DFT results

BaGe₅ (No. 74) was studied in r2SCAN, from the Fermi surface, where its average unscreened plasma frequency equals 4.84 eV. Within r2SCAN, from the Fermi surface, Sc₂Rh₃Zn (No. 164) is found to have an average unscreened plasma frequency of 4.63 eV. 1T-HfTe2 (P-3m1) was studied in r2SCAN+rVV10, from the Fermi surface, where its average unscreened plasma frequency equals 1.16 eV. Ni₃RhSi₄ (No. 11) was studied in r2SCAN, from the Fermi surface, where its average unscreened plasma frequency equals 4.01 eV. Nb3SeS3 (P21/m) was studied in r2SCAN+rVV10, from the Fermi surface, where its average unscreened plasma frequency equals 1.82 eV. Ti₂CS (No. 194) was studied in r2SCAN, from the Fermi surface, where its average unscreened plasma frequency equals 2.72 eV. BaNb₅O₈ (No. 83) was studied in r2SCAN, from the Fermi surface, where its average unscreened plasma frequency equals 2.32 eV. Zr4TlC3 (R-3m) was studied in r2SCAN, from the Fermi surface, where its average unscreened plasma frequency equals 3.31 eV. Within r2SCAN, from the Fermi surface, Ca₅Sn₃H (No. 140) is found to have an average unscreened plasma frequency of 1.59 eV. Sc4SeS2 (R-3m) was studied in r2SCAN, from the Fermi surface, where its average unscreened plasma frequency equals 1.50 eV. Nd₆Zn₅ (No. 71) was studied in r2SCAN, from the Fermi surface, where its average unscreened plasma frequency equals 2.91 eV. Within r2SCAN, from the Fermi surface, Sc₂InS (No. 166) is found to have an average unscreened plasma frequency of 3.69 eV. Within r2SCAN, from the Fermi surface, Pd₃Se₄ (No. 227) is found to have an average unscreened plasma frequency of 2.86 eV. Within r2SCAN, from the Fermi surface, ZrNbN (P4/nmm) is found to have an average unscreened plasma frequency of 4.85 eV. Within r2SCAN, from the Fermi surface, Y₄GeN₃ (No. 194) is found to have an average unscreened plasma frequency of 3.18 eV. Within r2SCAN, from the Fermi surface, CrB-type CaSi (Cmcm) is found to have an average unscreened plasma frequency of 2.71 eV. K₅Bi₂As₂ (No. 12) was studied in r2SCAN+rVV10, from the Fermi surface, where its average unscreened plasma frequency equals 1.18 eV. MgNiAl₃ (No. 11) was studied in r2SCAN, from the Fermi surface, where its average unscreened plasma frequency equals 5.81 eV. Within r2SCAN, from the Fermi surface, Zr5Ni4Al (P4/m) is found to have an average unscreened plasma frequency of 2.65 eV. Ba₂Pd₁₂As₇ (No. 147) was studied in r2SCAN, from the Fermi surface, where its average unscreened plasma frequency equals 2.69 eV. YCu₂P₂ (No. 164) was studied in r2SCAN, from the Fermi surface, where its average unscreened plasma frequency equals 4.78 eV. Within r2SCAN, from the Fermi surface, ZrPdSb (No. 62) is found to have an average unscreened plasma frequency of 2.49 eV. Sr3Ta5O15 (P4/mbm) was studied in r2SCAN, from the Fermi surface, where its average unscreened plasma frequency equals 2.21 eV. Within r2SCAN, from the Fermi surface, Ba₄OF₃ (No. 166) is found to have an average unscreened plasma frequency of 2.63 eV.